Simulation summary

At the PBEsol level, Cs2BaPb2Te4 [C2/m] (+3.6% [001]/[010] shear strain) shows a harmonic mean of the directional hole effective masses of 0.979 m_0, a total energy per atom referenced to zero strain of 1.144 meV atom⁻¹ and a shear stress τ of 0.243 GPa.

At the r2SCAN+rVV10 level, NbVS2Se2 [P-3m1] shows an atomic volume of 20.0 A^3/atom.

At the r2SCAN+rVV10 level, Nb4Zn3 [P6/mmm] shows a heat of formation of -0.18 eV atom⁻¹.

At the r2SCAN level, Sr3ZnSb2O9 [P-3m1] shows an atomic volume of 12.9 A^3/atom.